Rb2TeCl6(101) (I4/m), 11.8 Å film | DFT-r2SCAN | ionization energy: 6.30 eV
Pd2Te (I4/mmm), (001) surface, 16.5 Å film | DFT-HSE06 | density of states within about 0.2 eV of the Fermi energy: 0.436 states/eV per atom